Crystal, Space group, Case, Functional, Remark, Result
Cu2TlInS4, I-4, "Sn substituting for Tl, 1 in 4", DFT (LDA), doubtful, net spin moment of the cell 0.358 μB; largest spin moment on one atom 0.061 μB
tantalum niobium oxide TaNbO₅, No. 5, "N at the O position (N_O) (site 2 of 6), 5% N doping", TASK, -, net spin moment of the cell 0.991 μB; largest spin moment on one atom 0.622 μB
CdCoC₂O₆, No. 148, "neutral Co vacancy defect (v_Co), periodic cell with 40 atoms", DFT-PBEsol, -, net spin moment of the cell 7 μB; largest spin moment on one atom 2.755 μB
LiH2OCl, Pmma, "N substituting for O, 1 in 8", PBEsol+D3(BJ), -, net spin moment of the cell 1 μB; largest spin moment on one atom 0.751 μB
LiNbO3-type LiUO₃, -, "Hg at the Li position (Hg_Li), on 1 of 8 sublattice sites", DFT (r2SCAN), -, net spin moment of the cell 7 μB; largest spin moment on one atom 1.085 μB
barium lanthanum zinc oxide BaLa₂ZnO₅, No. 140, "Au at the Zn position (Au_Zn), on 1 of 4 sublattice sites", DFT (r2SCAN), -, net spin moment of the cell 1 μB; largest spin moment on one atom 0.247 μB
Hf₂TiN₂O₃, No. 38, "neutral Hf vacancy defect (v_Hf) (site 2 of 3), periodic cell with 48 atoms", HLE16, -, net spin moment of the cell 3.999 μB; largest spin moment on one atom 1.136 μB
actinium oxybromide, No. 129, "neutral Br vacancy defect (v_Br), periodic cell with 24 atoms", DFT (r2SCAN), -, net spin moment of the cell 1 μB; largest spin moment on one atom 0.014 μB
indium gallium aluminum phosphide InGa₂AlP₄, No. 156, "neutral Ga vacancy defect (v_Ga) (site 1 of 2), periodic cell with 32 atoms", rSCAN, "doubtful: the moment doesn't fit the electron count, so bands are partly filled on this k-mesh", net spin moment of the cell 1.556 μB; largest spin moment on one atom 0.218 μB
W₃Se₂Te₄, No. 156, "Ta at the W position (Ta_W) (site 2 of 3), on 1 of 12 sublattice sites", r2SCAN+rVV10, doubtful, net spin moment of the cell 0.292 μB; largest spin moment on one atom 0.051 μB
Sr2GeSe4, Ama2, "As substituting for Se (3-fold site), 1 in 16", mBEEF, -, net spin moment of the cell 1 μB; largest spin moment on one atom 0.356 μB
erbium silver tungsten oxide ErAgW₂O₈, No. 12, "neutral O vacancy defect (v_O) (site 1 of 5), periodic cell with 24 atoms", MS1, -, net spin moment of the cell 6 μB; largest spin moment on one atom 2.893 μB
lanthanum manganese fluoride LaMnF₅, No. 15, "Ca at the La position (Ca_La), on 1 of 4 sublattice sites", BEEF-vdW, not the ground state, net spin moment of the cell 19 μB; largest spin moment on one atom 4.384 μB
potassium lead oxide K₂Pb₂O₃, No. 199, "neutral K vacancy defect (v_K), periodic cell with 28 atoms", DFT-PBEsol, doubtful, net spin moment of the cell 0.456 μB; largest spin moment on one atom 0.039 μB
Cr5Al, Cmmm, "Ge substituting for Al, 1 in 4", LDA (VWN), "doubtful: the moment doesn't fit the electron count, so bands are partly filled on this k-mesh", net spin moment of the cell 10.76 μB; largest spin moment on one atom 1.754 μB
Bi₂Se₃O₁₀, No. 15, "Pb at the Bi position (Pb_Bi), on 1 of 4 sublattice sites", DFT-PBEsol, -, net spin moment of the cell 1 μB; largest spin moment on one atom 0.200 μB
MnCu₃Al₆ intermetallic, No. 156, "Hg at the Al position (Hg_Al) (site 3 of 6), on 1 of 24 sublattice sites", DFT (LDA), doubtful, net spin moment of the cell 4.798 μB
CsSiTe3, Cc, "P substituting for Si (site 1 of 2), 1 in 8", hybrid DFT (HSE06), doubtful, net spin moment of the cell 0.000 μB; largest spin moment on one atom 0.000 μB
GeCu₂O₄, No. 15, "S at the O position (S_O), on 1 of 16 sublattice sites", rev-vdW-DF2, doubtful, net spin moment of the cell 0.111 μB; largest spin moment on one atom 0.536 μB
magnesium cadmium zinc telluride MgCdZn₄Te₆, No. 1, "neutral H interstitial (Hᵢ), periodic cell with 36 atoms", GAM, -, net spin moment of the cell 0.955 μB; largest spin moment on one atom 0.206 μB
In2GaP2As, Cm, "Pb substituting for In (next to 1 As and 3 P), 1 in 12", DFT (LDA), doubtful, net spin moment of the cell 0.011 μB; largest spin moment on one atom 0.001 μB
lead aluminum niobium oxide Pb₂AlNbO₆, No. 225, "Bi at the Pb position (Bi_Pb), on 1 of 8 sublattice sites", PBEsol+SOC, "doubtful: the moment doesn't fit the electron count, so bands are partly filled on this k-mesh", "net spin moment of the cell 0.893 μB; largest spin moment on one atom 0.497 μB; largest orbital moment on one atom, in size 0.023 μB"
Cu₂MnSiS₄, No. 121, "neutral Si vacancy defect (v_Si), periodic cell with 32 atoms", r2SCAN+rVV10, -, net spin moment of the cell 16 μB; largest spin moment on one atom 4.280 μB
gamma-Ba₄Ta₂O₉, No. 176, "Pb at the Ta position (Pb_Ta), on 1 of 4 sublattice sites", DFT (LDA), -, net spin moment of the cell 0.999 μB; largest spin moment on one atom 0.099 μB